Simulation summary

HISS predicts that ordered ZnSn$_{0.5}$Si$_{0.5}$As$_{2}$ [I$\bar{4}$2m] has a V/N of 23.0 Å3/atom.

rev-vdW-DF2 predicts that alpha-O (under an applied pressure of 1.5 GPa) (remark: without LO-TO splitting) has a highest phonon wavenumber at q = 0 (without LO–TO splitting) of 1556 cm-1.